Simulation summary

Calculations on the reaction BHCl* → BCl* + H* on Cu(111) with rev-vdW-DF2 (remark: this method missed its lab check) yield an activation barrier from the adsorbed reactant of 0.36 eV.

Calculations on the gas-phase ion-pair formation e⁻ + ScH(NHMe)2 → ScH(NHMe)⁻ + NHMe⁺ (rearranged) + e⁻ with PBE0-D3(BJ)//ωB97X-D3(BJ) (remark: not checked against measurements) yield a thermochemical threshold energy at 0 K of 9.43 eV.

Calculations on an O vacancy plus 2 extra H atoms near the interface between (001)-oriented bixbyite In₂O₃ and an amorphous Al₂O₃ overlayer (4.7 Å into the bixbyite In2O3 from interface 1) with HSE06 (remark: one site in one model; a metastable level; the passivant doesn't stay bonded at the defect; this method missed its lab check) yield a transition level above valence band of bixbyite In2O3 (+4/+3) of 2.41 eV and a transition level above valence band of bixbyite In2O3 (+3/+2) of 1.72 eV.

With ωB97M-V//r²SCAN+rVV10, we obtain for the reaction Hf* + 4 Cl* + Hacac(g) → Hf vacancy + HfCl3(acac)(g) + HCl(g) at a top Hf atom (originally bonded to 4 O and 3 Cl) on Cl-terminated m-HfO₂(1̄11) (9.2 Cl nm⁻²) (1.31 nm² cell) (remark: r2SCAN+rVV10 missed its lab check on which materials etch; includes the strain of a crowded layer; may include a rearrangement of the surface) an overall reaction energy per atom removed of 1.23 eV.

With transition-state theory on optB88-vdW//r²SCAN+rVV10, we obtain for the reaction [C6H17N2Si]* + MoO2Cl2 → Cl* + [C6H17N2Si]MoO2Cl* at a full inhibitor layer of bis(dimethylamino)dimethylsilane (bound by SiMe2(NMe2)2 → SiC6H17N2* + ½ H2; 1.9 per nm²) on bare ruthenium(0001) (1.57 nm² cell, gas at 10 Pa) (remark: not checked against measurements; from a constrained structure, not a true saddle; the adsorbed precursor is ionized, so this holds only at about one per cell; the product can fall back, so it assumes a further step that takes 1 s; with estimated vibrations) a log10 of the net rate per site in s⁻¹, ignoring competing reactions (250 °C) of -5.9, a log10 of the net rate per site in s⁻¹, ignoring competing reactions (400 °C) of -7.6 and a log10 of the net rate per site in s⁻¹, ignoring competing reactions (550 °C) of -8.7.

With r²SCAN+rVV10//rev-vdW-DF2, we obtain for the reaction HCOOH* + F* → HCOO* + HF* on Ir(111) precovered with 11.6 F per nm² (1.03 nm² cell) (remark: the same calculation in rev-vdW-DF2 missed its lab check on clean surfaces' barriers; only an estimate, as no saddle converged) an activation barrier from the separately adsorbed reactants of 0.56 eV and an energy of the transition state less that on the clean surface, both relative to the gas of -0.18 eV.

With PBEsol on r²SCAN+rVV10 geometries, we obtain for perovskite SrTiO₃ with 3 Sr replaced by Ba in a supercell of 4 formula units (lowest arrangement found, (001) film at -1% biaxial strain, space group Pm, pseudocubic axes a ≤ b) (remark: not checked against measurements; functionals give different space groups; for one orientation of the dopants) a mean Born effective charge of Ba along a of 2.76 e, a mean Born effective charge of Ba along b of 2.76 e, a mean Born effective charge of Ba along c of 2.83 e, a mean Born effective charge of Sr along a of 2.58 e, a mean Born effective charge of Sr along b of 2.58 e and a mean Born effective charge of Sr along c of 2.65 e.

With r²SCAN + Boltzmann transport with a constant mean free path, we obtain for CdLi₂Ge in Fm3̄m, cubic (r2SCAN structure) (remark: not checked against measurements; the lattice has imaginary phonons at 295 K in one or more functionals) a transverse orbital magnetoresistance Δρ/ρ (averaged over three axes, with field times mean free path at 100 T nm) of 1.6 %, a transverse orbital magnetoresistance Δρ/ρ (averaged over three axes, with field times mean free path at 1000 T nm) of 37 %, a longitudinal orbital magnetoresistance Δρ/ρ (averaged over three axes, with field times mean free path at 100 T nm) of 1.2 % and a longitudinal orbital magnetoresistance Δρ/ρ (averaged over three axes, with field times mean free path at 1000 T nm) of 15 %.